Calculated properties

RPBE//rev-vdW-DF2 predicts that the reaction SiH3Cl* → SiH2Cl* + H* on Si-terminated tetragonal MoSi2(112) precovered with 4.0 PF3 per nm² (1.24 nm² cell) (remark: an adsorbed state may be short-lived; the layer has a lower arrangement that the search missed; the search may have missed a lower arrangement of the layer; the reactant is unbound in this method, so this means little) has an activation barrier from the adsorbed reactant of 0.70 eV.

DFT (r2SCAN) gives Ge3N4 [P63/m] (β-Si3N4 structure, uniaxial tensile stress along [10-10]) (remark: past the peak, where the crystal may have given way) a volume change (at 23.1% tensile strain) of 8.7 %.

DD-r2SCAN gives a complex of a N substitutional and an Al substitutional (N_{C}–Al_{C}) in cubic diamond (C) (most favourable atomic arrangement for each defect charge) a lowest principal value of the elastic dipole (positive if it expands the crystal) (charge 0) of 25.3 eV, a middle principal value of the elastic dipole (positive if it expands the crystal) (charge 0) of 28.3 eV and a highest principal value of the elastic dipole (positive if it expands the crystal) (charge 0) of 28.3 eV.

HSE06 on r2SCAN+rVV10 geometries predicts that polar orthorhombic (Pca21) Hf0.5Zr0.5O2 with Tm on 12.5% of the cation sites and compensating vacancies on 3.12% of the O sites (stress-free, one quasi-random Hf14Zr14Tm4O62 cell) (remark: not checked against measurements; 4f levels left out) has a calculated band gap (counting any defect levels) of 5.33 eV.

TASK on r2SCAN geometries gives MgZnO2 (Pmc21) with Si replacing 6.25% of the Zn atoms, i.e. 1.3×10²¹ Si atoms per cm³ (ordered alloy, neutral dopants in a periodic supercell, undoped r2SCAN lattice parameters, without SOC) (remark: not checked against measurements) a Fermi level above the conduction band edge (undoped host with as many electrons in rigid bands) of 1.484 eV and a density of states at the Fermi level (undoped host with as many electrons in rigid bands) of 3.4e+21 per eV per cm³.

binary-encounter-Bethe (BEB) theory on G0W0 levels//ωB97X-D3(BJ) gives gaseous MoO(NMe2)2 (name: bis(dimethylamido)oxomolybdenum) (remark: not checked against measurements) an electron-impact ionization rate coefficient (Maxwellian electrons, kT = 2 eV) of 1.7e-15 m³/s, an electron-impact ionization rate coefficient (Maxwellian electrons, kT = 3 eV) of 8.8e-15 m³/s, an electron-impact ionization rate coefficient (Maxwellian electrons, kT = 5 eV) of 4.2e-14 m³/s and an electron-impact ionization rate coefficient (Maxwellian electrons, kT = 10 eV) of 1.9e-13 m³/s.

optB86b-vdW on r2SCAN geometries gives Mg in solid solution in AlRh [Pm-3m] (rich limits from the elemental reference phases or the onset of spontaneous vacancy formation, neglecting secondary compound phases) (remark: the same calculation in r2SCAN missed its lab check; this route is in doubt) an equilibrium activation energy of diffusion by Rh vacancies, from its most stable site (Rh-rich) of 9.24 eV and an equilibrium activation energy of diffusion by Rh vacancies, from its most stable site (Al-rich) of 4.04 eV.

ωB97M-V/SMD//B3LYP-D4 with 12 explicit outer waters and a learned potential's vibrations predicts that the aqueous conversion of [Ce(SO4)(OH)(H2O)7]⁺ (capped square antiprismatic, singlet, ligand bound by 1 sulfuryl O) to [Ce(SO4)(OH)(H2O)6]⁺ (square antiprismatic, singlet, ligand bound by 1 sulfuryl O) (balanced by liquid water; ligand, in any protonation state: sulfate) (remark: not checked against measurements; unsure by about 10 kJ/mol) has a standard Gibbs energy change at 25 °C of 4.0 kJ/mol.

ωB97M-V/SMD//B3LYP-D4 predicts that the Ti(OH)3-NHTi(OH)3 + H3PO4 reaction in water (Ti–N cleavage, cluster model of an oxidized Ti nitride surface) (pathway with the entering group first bound to the metal, at 1 M etchant with 3 more explicit waters) (remark: this method missed its lab check; rough, as its top isn't a saddle; the metal has fewer neighbors than in many solids, so may react far more easily than its film; the metal may hold too few waters; ωB97M-V's barriers on metals are below measured ones; forms with a further bridge, which can be much lower, were left out) has a Gibbs energy barrier at 25 °C (largest rise from the reactants or any minimum reached first) of 48.1 kJ/mol and a log10 of the Eyring rate per bond in s⁻¹ (25 °C, 1 mol/L of etchant) of 4.4.

hybrid DFT (HSE06) gives a Ni dopant on a Zr site (Ni_{Zr}) in monoclinic ZrO2 (charge 0, spin 1, about C1 symmetry, nucleus: O with 1 Ni at 2.18 Å and 2 Zr at 2.25 to 2.28 Å, 2.18 Å from the atom with the most spin) (remark: a lower, rearranged state exists) a principal ¹⁷O hyperfine value (smallest in size) of 10.2 MHz, a principal ¹⁷O hyperfine value (middle in size) of 26.0 MHz, a principal ¹⁷O hyperfine value (largest in size) of -173 MHz and a core-polarization part of the isotropic ¹⁷O hyperfine coupling of 60.2 MHz.

hybrid DFT (HSE06) predicts that a complex of a N dopant on an O site and a Hf dopant on an Y site (N_{O}–Hf_{Y}) in bixbyite Y2O3 (charge +1, spin 1/2, on the Y site with 6 O at a mean 2.28 Å, about C1 symmetry, nucleus: Y with 5 O at 2.24 to 2.33 Å and 1 N at 2.40 Å, 2.4 Å from the atom with the most spin) has a net spin on the atom (in its Voronoi cell) of -0.003 electrons, a net s spin on the atom (in its PAW sphere) of -0.001 electrons, a net p spin on the atom (in its PAW sphere) of -0.002 electrons, a net d spin on the atom (in its PAW sphere) of -0.004 electrons and a net f spin on the atom (in its PAW sphere) of 0.002 electrons.

r2SCAN+rVV10 predicts that Zn_4/ZnO(10-10) (wurtzite, bare surface) (lowest-lying isomer found, unreacted with the support) (remark: this method missed its lab check) has a binding energy per atom against isolated adatoms (positive if bound) of 0.07 eV, an energy to detach one atom as an isolated adatom of 0.42 eV, an energy per atom relative to the bulk metal of 0.53 eV, a binding energy per atom against free atoms (positive if bound) of 1.16 eV and an energy to split into adsorbed clusters of 2 and 2 atoms of 0.54 eV.

DFT (r2SCAN) predicts that the H interstitial at Si3N4/polar GaN interfaces (N-face GaN(000-1)/a-Si3N4 interface 2, 4.7 Å inside the Si3N4, first shell of 1 N for defect charge +1 and 1 Si for -1) (remark: one site in one model; shallow levels aren't counted) has a stable charge across the gap of GaN of 1 e.

PBEsol ΔSCF on r2SCAN+rVV10 geometries gives an F atom (bonded to Si of the surface; F-surface Si 1.58 Å; one of 2 alike) of the adsorbed product of the step WF5* → WF4* + F* (earlier: WF6 dissociates at its bond to F) on clean β-Si3N4(0001) surface (at a coverage of 0.67/nm²) (remark: not checked against measurements; the surface is metastable, as it has a lower form; the product may have lower forms) a core-level F 1s binding-energy shift (relative to F bonded to W in gaseous WF6) of -1.79 eV.

DFT (r2SCAN) gives a complex of a Li dopant on a Zn site and a Li dopant on a Zn site (Li_{Zn}–Li_{Zn}) in zinc-blende ZnSe [F-43m] (charge 0, Cs symmetry, local vibrational mode: the 3rd highest of 4) a share of the mode's kinetic energy (on the defect's Li with the shorter distance to its nearest Se) of 0.94 and an angle of the motion from a ⟨100⟩ direction (for the defect's Li with the shorter distance to its nearest Se) of 0 degrees.

r2SCAN+rVV10 predicts that Eu-doped polar orthorhombic HfO2 (Pca2₁) with Eu on 6.25% of cation sites and charge-compensating vacancies on 1.56% of O sites (zero stress, single Hf30Eu2O63 SQS, homogeneous polarization switching via the tetragonal phase) (remark: the tetragonal structure is distorted; 4f levels left out) has a volume per cation site (at the transition state) of 33.66 Å³ and a calculated band gap (at the transition state) of 4.27 eV.